Simulation summary

Formula; Symmetry; Method; Result; experiment
Zr3Mn4Ge4 (zirconium manganese germanide); No. 71; r2SCAN; net magnetic moment μ 0.00 Bohr magnetons per atom; -
trigonal Te; -; HSE06; computed E_gap 0.60 eV; band gap 0.32 eV (hexagonal, electrical conductivity)